First-principles data

InPt2ScLu (No. 136) by r²SCAN → D_calc 12.10 g/cc, energy above the convex hull of competing phases 28 meV/atom, E_coh 5.57 eV per atom, N(E_F) 0.56 per eV per atom
AlCdCsTe3 (No. 17) by r²SCAN → D_calc 4.92 g/cc
rock-salt BiLu by PBE → D_calc 10.51 g/cc, energy above the convex hull of competing phases -225 meV/atom, E_coh 4.07 eV per atom, N(E_F) 0.15 per eV per atom
Co2K2O5 (No. 43) by r²SCAN+U → D_calc 3.23 g/cc
CsMoCl3 (Cmcm) by r²SCAN+U+rVV10 → D_calc 3.77 g/cc, energy above the convex hull of competing phases 155 meV/atom
Li3Ge (No. 12) by PBE → D_calc 2.55 g/cc, energy above the convex hull of competing phases 11 meV/atom, E_coh 2.48 eV per atom, N(E_F) 0.25 per eV per atom
Li2Yb8O9 (R-3m) by r²SCAN → D_calc 10.55 g/cc, energy above the convex hull of competing phases 18 meV/atom, E_coh 5.33 eV per atom
In2RhSm (No. 63) by r²SCAN → D_calc 9.05 g/cc, energy above the convex hull of competing phases -20 meV/atom, N(E_F) 0.55 per eV per atom